Calculated properties

Q: What does r2SCAN meta-GGA give for a free-standing 1.13 nm thick (112) film of NbAs (space group I41md) (10 atomic layers, unlike faces with the top one Nb-terminated, with 3.2 F atoms/nm² adsorbed in an ordered layer on the top face) (remark: magnetic here, unlike the bulk, perhaps spuriously)?
A: The separation of atomic planes 1 and 2 from the top after relaxation is 0.110 angstrom, the separation of atomic planes 2 and 3 from the top after relaxation is 1.997 angstrom and the separation of atomic planes 3 and 4 from the top after relaxation is 0.426 angstrom.

Q: What does r2SCAN meta-GGA give for a free-standing 0.47 nm thick (01-11) film of Ta2N (space group P-3m1) (6 atomic layers, both faces Ta-terminated and cut 0.18 Å above the next N layer)?
A: The optimized spacing between atomic layers 1 and 2 counted from the top surface (negative since the layers have crossed) is -0.083 angstrom, the separation of atomic planes 2 and 3 from the top after relaxation is 0.314 angstrom and the separation of atomic planes 3 and 4 from the top after relaxation is 1.938 angstrom.

Q: What does r2SCAN meta-GGA give for an isolated 1.76 nm thick (110) slab of Os₂Al₃ (space group I4/mmm) (thickness of 8 atomic planes)?
A: The separation of atomic planes 1 and 2 from the top after relaxation is 2.204 angstrom, the separation of atomic planes 2 and 3 from the top after relaxation is 2.187 angstrom and the separation of atomic planes 3 and 4 from the top after relaxation is 2.198 angstrom.